DFT results

According to HSE06 (partly with r²SCAN force constants) + T-matrix, the point defect F<sub>P</sub> in zinc-blende InP (space group F-43m, No. 216) (neutral, F relaxed off-center, resembling a vacancy-interstitial pair) (remark: not checked against measurements; rough, as an atom is too loosely held to be harmonic) has a lowest resonant phonon-scattering frequency, sharp or broad, from the scattering phase shifts of 1.4 THz.

According to r²SCAN + T-matrix, the point defect Cl<sub>C</sub> in 3C-SiC (q = +1) (remark: not checked against measurements; the defect's scattering is probably a little low; a charged defect's resonance can depend on the cell's size) has a lowest resonant phonon-scattering frequency, sharp or broad, from the scattering phase shifts of 5.6 THz.